DFT results

* FePt4Zn intermetallic [P4/mmm], (101)-oriented surface, 10.6 Å thin film: HSE06 hybrid DFT (remark: doubtful: it includes the strain energy of another functional's geometry) surface energy 1.78 J/m²
* Hf3V3Ag4 intermetallic [Amm2]: DFT-LDA average DOS within approximately ±0.4 eV of the Fermi level 0.948 states/eV per atom
* Nb4O5 [P42/nmc], N substituting for O (site 1 of 2), 1 in 20: r2SCAN meta-GGA average DOS within approximately ±0.4 eV of the Fermi level 0.327 states/eV per atom
* niobium nitride (Nb4N5) [I4/m], (100)-oriented surface, 10.2 Å thin film: HSE06 hybrid DFT average DOS within approximately ±0.2 eV of the Fermi level 0.225 states/eV per atom
* Ti5TaRu6 intermetallic [Immm], (001)-oriented surface, 6.5 Å thin film: HSE06 hybrid DFT (remark: doubtful) average DOS within approximately ±0.2 eV of the Fermi level 0.502 states/eV per atom
* calcium pyrovanadate (Ca2V2O7) [C2/m]: GGA-PBEsol electron effective mass m* 1.92 m_e
* Fe2CoPtNi2 intermetallic [P4mm]: GGA-PBEsol stiffness matrix element C13 180.7 GPa, stiffness matrix element C33 290.5 GPa, stiffness matrix element C44 113.6 GPa, max. atomic spin moment m_s 2.696 Bohr magnetons, Poisson's ratio (Voigt–Reuss–Hill average) 0.322, polycrystalline P-wave velocity 5.500 km/s
* magnesium actinium oxide (MgAc2O4) [I4/mmm], (100)-oriented surface, 7.9 Å thin film: HISS E_vac − E_VBM 5.36 eV
* HfPt3S8 [C2/m], sheet, 2 layers: r2SCAN meta-GGA electron effective mass m* 0.31 m_e
* antifluorite magnesium germanide, Au atom occupying a Mg lattice site, 1 of 16 replaced: r²SCAN+D3(BJ)-ATM (remark: doubtful: the moment doesn't fit the electron count, so bands are partly filled on this k-mesh) total spin magnetic moment of the cell 0.777 Bohr magnetons, max. atomic spin moment m_s 0.073 Bohr magnetons
* Al3AsSb2 [P6_3mc], neutral Al antisite on the As site, 48 atoms per supercell: r2SCAN meta-GGA (remark: doubtful: the moment doesn't fit the electron count, so bands are partly filled on this k-mesh) total spin magnetic moment of the cell 1.778 Bohr magnetons, max. atomic spin moment m_s 0.307 Bohr magnetons
* CsYCdBr6 [P312], (11-20) surface, 10.7 Å film: HSE06 hybrid DFT E_vac − E_CBM 3.19 eV